Simulation summary

Crystal & Space group & System & Functional & Density of states N(E) averaged over approximately EF ± 0.2 eV [states/eV per atom] & Average vF [10⁵ m/s] & Directionally averaged bare plasma frequency [eV] & ab-plane unscreened plasma frequency [eV] & c-axis Drude plasma frequency [eV] & Direction-averaged ρλ [10⁻¹⁶ Ω m²] \\
\hline
CuRu3 intermetallic & P-6m2 & keeping the MoRu3 lattice & DFT (PBEsol) & 0.746 & 5.017 & 6.383 & 7.021 & 4.860 & 6.639 \\